formula; symmetry; system; method; remark; result
TiPtAuLi; #119; constrained to the TiPtAuCu lattice; WC; -; mean Fermi velocity 2.110 10⁵ m/s
ScNb2Zn; #123; -; HSE06; doubtful; mean Fermi velocity 3.405 10⁵ m/s
Nb2MoZn; P4/mmm; -; MS0; doubtful; mean Fermi velocity 4.065 10⁵ m/s
Sr2AuCu; R3m; -; vdW-DF3-opt1; doubtful; mean Fermi velocity 4.356 10⁵ m/s
MgScGe2; #123; -; r2SCAN; doubtful; mean Fermi velocity 7.138 10⁵ m/s
MoNb; Fd-3m; on the lattice of TaNb; LAK; doubtful; mean Fermi velocity 5.614 10⁵ m/s
La2RuSe; #123; -; r2SCAN+SOC; doubtful; mean Fermi velocity 3.152 10⁵ m/s
PdAuSn2; P-3m1; -; LDA; doubtful; mean Fermi velocity 9.579 10⁵ m/s
Cu3Cd; Pm-3m; -; PBEsol; doubtful; mean Fermi velocity 10.99 10⁵ m/s
rock-salt TiC; -; -; PBEsol; doubtful; mean Fermi velocity 5.608 10⁵ m/s
W2RuAl; #65; -; PBEsol; doubtful; mean Fermi velocity 3.778 10⁵ m/s
VPd; P4/nmm; -; SCAN; doubtful; mean Fermi velocity 2.395 10⁵ m/s
La2YGa; P4/mmm; -; r2SCAN; -; "mean Fermi velocity 3.217 10⁵ m/s; Drude plasma energy (mean over directions) 3.511 eV; Drude plasma energy (in the basal plane) 3.586 eV; Drude plasma energy (along c) 3.356 eV; resistivity times mean free path, ρλ (mean over directions) 15.81 10⁻¹⁶ Ω m²; resistivity times mean free path, ρλ (in the basal plane) 15.70 10⁻¹⁶ Ω m²"
La2GaSe; R-3m; -; SOGGA; doubtful; mean Fermi velocity 3.809 10⁵ m/s
Ag3Al; Cmmm; on the lattice of Zn3Al; r2SCAN; doubtful; mean Fermi velocity 10.60 10⁵ m/s
MgScRhSn; #216; -; r2SCAN+rVV10; doubtful; mean Fermi velocity 6.183 10⁵ m/s
Sc2TeS; #160; (11-20)-plane biaxial strain: +2%; PBEsol; -; "mean Fermi velocity 2.821 10⁵ m/s; energy relative to the unstrained cell 9.120 meV/atom; mean in-plane stress, positive in tension 3.503 GPa"
Ir3Li; #123; constrained to the Ir3Zn lattice; HSE06; -; mean Fermi velocity 5.349 10⁵ m/s
ZrAu2Ga; Fm-3m; on the lattice of ZrCu2Ga; PBEsol; doubtful; mean Fermi velocity 7.568 10⁵ m/s
MgGa2Ge; P4/mmm; -; rVV10; doubtful; mean Fermi velocity 8.834 10⁵ m/s
ZrCdIn2; #123; -; HSE06; doubtful; mean Fermi velocity 8.416 10⁵ m/s
LuCoC2; #38; +1.5% shear deformation between [001] and [010]; PBEsol; doubtful; mean Fermi velocity 2.512 10⁵ m/s
TiZnIn2; P4/mmm; -; r2SCAN; doubtful; mean Fermi velocity 6.347 10⁵ m/s
TaAu2Cu; P4mm; -; r2SCAN; doubtful; mean Fermi velocity 4.883 10⁵ m/s